Simulation summary

[HSE] Pt2SeS (space group P-4m2): ΔE_f = -0.55 eV atom⁻¹
[r2SCAN+rVV10] anorpiment (As2S3): computed band gap E_g = 2.03 eV; vs experimental value: As2S3 (monoclinic, P21/c): band gap 2.5 eV
[r²SCAN] monoclinic ZrMoO5 (space group #15): electronic dielectric permittivity ε_el (r2SCAN meta-GGA) = 3.77
[r²SCAN] monoclinic Nd3Pt8Ga3 (space group #12) (remark: 4f moments left out): magnetization M = 0.00 Bohr magnetons per atom
[r2SCAN+rVV10] SiAs4Se8 (space group P-4), (001) surface: ionization potential = 5.57 eV
[r²SCAN] tetragonal Fe3Rh4Ga (space group #123): shear modulus = 86 GPa, Young modulus = 228 GPa
[r²SCAN] orthorhombic TiMoAs2 (space group #26): computed band gap E_g = 0.00 eV
[HSE] cubic perovskite KSnCl3: computed min. direct gap = 1.08 eV
[the RPA on the volume (on r2SCAN's orbitals)] Li2HfWO6 (space group R3): RPA equilibrium volume = 10.53 Å³ per atom
[r²SCAN] cubic ZrTi3N (space group #221): shear modulus = 69 GPa, Young modulus = 181 GPa
[AFQMC on cohesion (against r2SCAN)] tetragonal LiAlGeS4 (space group #82): change in cohesive energy on going from DFT to auxiliary-field QMC = 0.11 eV atom⁻¹
[r²SCAN] trigonal V2Ru3In (10-12) (space group #164): surface energy σ = 2.00 J/m2